When LuNi2Ge2 (I4/mmm, #139) is calculated with r²SCAN, the phonon energy ħω below which 50% of the resistivity ρ(77 K) arises is 9.7 meV.